{"compound": "InGaZnO4 in a low-density amorphous state at 5.24 g/cm³", "system": "O atom (bonded to 1 In, 1 Ga and 2 Zn; 2.69 Å from the defect) at an O vacancy with one H 3.9 Å away (charge -1; as H on metal; the missing O was bonded to 2 In and 1 Ga; the metals nearest to the vacant site are In at 1.6 Å, In at 2.0 Å, In at 2.9 Å, In at 3.5 Å and Ga at 3.5 Å)", "method": "DFT (r2SCAN)", "remark": "not checked against measurements; a learned potential made the glass; metals trap two of the electrons, and in HSE06 such forms are almost never as stable as charge +1; without the cell's charged background, about 0.2 eV higher per unit of positive charge; with the core hole its sign may differ", "initial-state oxygen 1s core-electron binding energy minus its mean value in the film without defects [eV]": 0.19, "initial-state chemical shift of the O 1s XPS binding energy from the same atom's defect-free value [eV]": 0.19}
{"compound": "amorphous In-Zn oxide (In:Zn = 1:3)", "system": "O atom (bonded to 1 In and 3 Zn; 3.17 Å from the defect) at an O vacancy holding one H (charge -1; as H on metal; the missing O was bonded to 2 In and 2 Zn; nearest metals Zn at 2.1 Å, In at 2.2 Å, In at 2.3 Å, Zn at 2.8 Å and Zn at 3.0 Å)", "method": "DFT (r2SCAN)", "remark": "not checked against measurements; a learned potential made the glass; it may ionize in a larger cell; metals trap two of the electrons, and in HSE06 such forms are almost never as stable as charge +1; without the cell's charged background, about 0.2 eV higher per unit of positive charge; with the core hole its sign may differ", "initial-state oxygen 1s core-electron binding energy minus its mean value in the film without defects [eV]": 0.30, "initial-state chemical shift of the O 1s XPS binding energy from the same atom's defect-free value [eV]": 0.13}
{"compound": "amorphous Ga-Zn-O with Ga:Zn = 1:2", "system": "O atom (bonded to 4 Zn; 2.97 Å from the defect) at interstitial H (charge -1; as H on metal; nearest metals Zn at 1.7 Å, Zn at 1.8 Å, Zn at 1.9 Å, Zn at 2.6 Å and Zn at 3.3 Å)", "method": "DFT (r2SCAN)", "remark": "not checked against measurements; a learned potential made the glass; usually not the lowest form at this charge; without the cell's charged background, about 0.2 eV higher per unit of positive charge; with the core hole its sign may differ", "initial-state oxygen 1s core-electron binding energy minus its mean value in the film without defects [eV]": -0.13, "initial-state chemical shift of the O 1s XPS binding energy from the same atom's defect-free value [eV]": 0.23}
{"compound": "amorphous oxide with a metal composition of In:Ga:Zn = 3:1:1", "system": "O atom (bonded to 2 In, 1 Ga and 1 Zn; 3.11 Å from the defect) at an O vacancy (charge 0; the missing O was bonded to 2 In and 2 Zn; nearest metals Zn at 1.4 Å, Zn at 1.5 Å, In at 2.4 Å, In at 2.6 Å and Zn at 3.6 Å)", "method": "DFT (r2SCAN)", "remark": "not checked against measurements; a learned potential made the glass; with the core hole its sign may differ", "initial-state oxygen 1s core-electron binding energy minus its mean value in the film without defects [eV]": 0.21, "initial-state chemical shift of the O 1s XPS binding energy from the same atom's defect-free value [eV]": -0.03}
{"compound": "amorphous Ga-Zn-O with Ga:Zn = 1:5", "system": "O atom (bonded to 1 Ga and 3 Zn; 3.18 Å from the defect) at interstitial H (charge -1; as H on metal; nearest metals Zn at 1.6 Å, Zn at 1.7 Å, Ga at 3.3 Å, Zn at 3.4 Å and Zn at 3.5 Å)", "method": "DFT (r2SCAN)", "remark": "not checked against measurements; a learned potential made the glass; usually not the lowest form at this charge; includes a lasting rearrangement of the glass; without the cell's charged background, about 0.2 eV higher per unit of positive charge; with the core hole its sign may differ", "initial-state oxygen 1s core-electron binding energy minus its mean value in the film without defects [eV]": 0.40, "initial-state chemical shift of the O 1s XPS binding energy from the same atom's defect-free value [eV]": -0.39}
{"compound": "amorphous oxide with a metal composition of In:Ga:Zn = 4:1:1", "system": "O atom (bonded to 4 In; 3.85 Å from the defect) at interstitial H (charge -1; as H on metal; nearest metals Ga at 1.6 Å, In at 2.8 Å, In at 3.1 Å, In at 3.3 Å and Ga at 3.3 Å)", "method": "DFT (r2SCAN)", "remark": "not checked against measurements; a learned potential made the glass; usually not the lowest form at this charge; without the cell's charged background, about 0.2 eV higher per unit of positive charge; with the core hole its sign may differ", "initial-state oxygen 1s core-electron binding energy minus its mean value in the film without defects [eV]": -0.25, "initial-state chemical shift of the O 1s XPS binding energy from the same atom's defect-free value [eV]": 0.01}
{"compound": "amorphous In-Ga-O with In:Ga = 1:5", "system": "O atom (bonded to 4 Ga; 3.66 Å from the defect) at interstitial H (charge -1; as a hydroxyl; nearest metals Ga at 2.2 Å, Ga at 2.4 Å, In at 2.7 Å, In at 3.0 Å and Ga at 3.2 Å)", "method": "DFT (r2SCAN)", "remark": "not checked against measurements; a learned potential made the glass; metals trap two of the electrons, and in HSE06 such forms are almost never as stable as charge +1; includes a lasting rearrangement of the glass; without the cell's charged background, about 0.2 eV higher per unit of positive charge; with the core hole its sign may differ", "initial-state oxygen 1s core-electron binding energy minus its mean value in the film without defects [eV]": 0.06, "initial-state chemical shift of the O 1s XPS binding energy from the same atom's defect-free value [eV]": -0.02}
{"compound": "amorphous Ga-Zn oxide (Ga:Zn = 2:1)", "system": "O atom (bonded to 3 Ga; 3.61 Å from the defect) at an O vacancy (charge +2; the missing O was bonded to 2 Ga and 1 Zn; nearest metals Zn at 2.2 Å, Ga at 2.7 Å, Ga at 3.3 Å, Ga at 3.5 Å and Zn at 3.5 Å)", "method": "DFT (r2SCAN)", "remark": "not checked against measurements; a learned potential made the glass; without the cell's charged background, about 0.2 eV higher per unit of positive charge; with the core hole its sign may differ", "initial-state oxygen 1s core-electron binding energy minus its mean value in the film without defects [eV]": 0.35, "initial-state chemical shift of the O 1s XPS binding energy from the same atom's defect-free value [eV]": 0.27}
{"compound": "amorphous In-Ga-O with In:Ga = 2:1", "system": "O atom (bonded to 2 In and 2 Ga; 3.44 Å from the defect) at an O vacancy (charge 0; the missing O was bonded to 2 In and 2 Ga; nearest metals In at 1.7 Å, Ga at 1.7 Å, In at 2.1 Å, Ga at 2.9 Å and Ga at 3.6 Å)", "method": "DFT (r2SCAN)", "remark": "not checked against measurements; a learned potential made the glass; includes a lasting rearrangement of the glass; with the core hole its sign may differ", "initial-state oxygen 1s core-electron binding energy minus its mean value in the film without defects [eV]": 0.27, "initial-state chemical shift of the O 1s XPS binding energy from the same atom's defect-free value [eV]": 0.05}
{"compound": "amorphous oxide with a metal composition of In:Ga:Zn = 2:1:3", "system": "O atom (neighbours In at 2.05 Å (which has 6 O), In at 2.07 Å (6 O), In at 2.29 Å (5 O), In at 2.50 Å (4 O); 3.19 Å from the defect) at an O vacancy holding one H (charge -1; as H on metal; the missing O was bonded to 2 In and 2 Zn; nearest metals In at 1.4 Å, In at 2.3 Å, Zn at 2.4 Å, Zn at 3.1 Å and Zn at 3.1 Å)", "method": "DFT (r2SCAN)", "remark": "not checked against measurements; a learned potential made the glass; it may ionize in a larger cell; metals trap two of the electrons, and in HSE06 such forms are almost never as stable as charge +1; without the cell's charged background, about 0.2 eV higher per unit of positive charge; with the core hole its sign may differ", "initial-state oxygen 1s core-electron binding energy minus its mean value in the film without defects [eV]": -0.34, "initial-state chemical shift of the O 1s XPS binding energy from the same atom's defect-free value [eV]": -0.50}
{"compound": "amorphous Ga2O3", "system": "O atom (bonded to 3 Ga; 3.05 Å from the defect) at interstitial H (charge -1; as H on metal; nearest metals Ga at 1.6 Å, Ga at 1.8 Å, Ga at 2.8 Å, Ga at 2.9 Å and Ga at 3.0 Å)", "method": "DFT (r2SCAN)", "remark": "not checked against measurements; a learned potential made the glass; usually not the lowest form at this charge; without the cell's charged background, about 0.2 eV higher per unit of positive charge; with the core hole its sign may differ", "initial-state oxygen 1s core-electron binding energy minus its mean value in the film without defects [eV]": -0.03, "initial-state chemical shift of the O 1s XPS binding energy from the same atom's defect-free value [eV]": -0.07}